Simulation summary

At the G0W0@ωB97X-D3(BJ)//ωB97X-D3(BJ) level, gaseous Sn(CH2tBu)Cl3 (name: trichloro(neopentyl)tin) (remark: not checked against measurements) shows a binding energy of occupied level 14 counted down from the HOMO, degenerate levels counted once of 16.8 eV, a binding energy of occupied level 15 counted down from the HOMO, degenerate levels counted once of 18.6 eV, a binding energy of occupied level 16 counted down from the HOMO, degenerate levels counted once of 22.8 eV, a binding energy of occupied level 17 counted down from the HOMO, degenerate levels counted once of 24.6 eV, a binding energy of occupied level 18 counted down from the HOMO, degenerate levels counted once of 25.4 eV and a binding energy of occupied level 19 counted down from the HOMO, degenerate levels counted once of 26.4 eV. At the G0W0@ωB97X-D3(BJ)//ωB97X-D3(BJ) level, gaseous Te(NH2)(NEtMe) (name: amido(ethylmethylamido)tellurium) (remark: not checked against measurements) shows a binding energy of occupied level 14 counted down from the HOMO, degenerate levels counted once of 20.5 eV, a binding energy of occupied level 15 counted down from the HOMO, degenerate levels counted once of 21.5 eV, a binding energy of occupied level 16 counted down from the HOMO, degenerate levels counted once of 24.0 eV, a binding energy of occupied level 17 counted down from the HOMO, degenerate levels counted once of 26.5 eV and a binding energy of occupied level 18 counted down from the HOMO, degenerate levels counted once of 27.7 eV. According to G0W0@ωB97X-D3(BJ)//ωB97X-D3(BJ), gaseous BCl2(OEt) (name: dichloro(ethoxy)borane) (remark: not checked against measurements) has a binding energy of occupied level 14 counted down from the HOMO, degenerate levels counted once of 21.6 eV, a binding energy of occupied level 15 counted down from the HOMO, degenerate levels counted once of 25.0 eV, a binding energy of occupied level 16 counted down from the HOMO, degenerate levels counted once of 25.4 eV, a binding energy of occupied level 17 counted down from the HOMO, degenerate levels counted once of 26.2 eV and a binding energy of occupied level 18 counted down from the HOMO, degenerate levels counted once of 32.6 eV. According to G0W0@ωB97X-D3(BJ)//ωB97X-D3(BJ), gaseous Ga(NMe2)3 (name: tris(dimethylamido)gallium) (remark: not checked against measurements) has a binding energy of occupied level 14 counted down from the HOMO, degenerate levels counted once of 22.7 eV, a binding energy of occupied level 15 counted down from the HOMO, degenerate levels counted once of 25.2 eV, a binding energy of occupied level 16 counted down from the HOMO, degenerate levels counted once of 25.4 eV and a binding energy of occupied level 17 counted down from the HOMO, degenerate levels counted once of 27.3 eV. According to G0W0@ωB97X-D3(BJ)//ωB97X-D3(BJ), gaseous SiEt3Cl (name: chlorotriethylsilane) (remark: not checked against measurements) has a binding energy of occupied level 14 counted down from the HOMO, degenerate levels counted once of 20.3 eV, a binding energy of occupied level 15 counted down from the HOMO, degenerate levels counted once of 20.9 eV, a binding energy of occupied level 16 counted down from the HOMO, degenerate levels counted once of 24.0 eV, a binding energy of occupied level 17 counted down from the HOMO, degenerate levels counted once of 24.3 eV and a binding energy of occupied level 18 counted down from the HOMO, degenerate levels counted once of 24.9 eV. At the G0W0@ωB97X-D3(BJ)//ωB97X-D3(BJ) level, gaseous [AlMe2Cl]2 (name: chlorodimethylaluminium dimer) (remark: not checked against measurements) shows a binding energy of occupied level 14 counted down from the HOMO, degenerate levels counted once of 25.8 eV.